Simulation summary

Q: What does SCAN+rVV10 give for ScAl2N3 (space group Imm2)?
A: The volume is 12 Å³/atom.

Task: estimate the CAM-B3LYP+SOC result for CsAgPo (space group P4/nmm) (+3% biaxial (001) strain at constant perpendicular cell length).
Answer: theoretical E_g 2.3 eV

Task: estimate the OFR2 result for TaAl (space group Cmmm).
Answer: near-Fermi-level density of states (DOS, window half-width ≈ 0.2 eV) 0.360 states/eV per atom and mean Fermi velocity ⟨v_F⟩ 5.815 10⁵ m/s

Task: estimate the r2SCAN result for Al2S3 (space group R-3c) (at 4 GPa).
Answer: lowest q = 0 optical phonon frequency ν_opt (minus sign if imaginary) 180.5 cm-1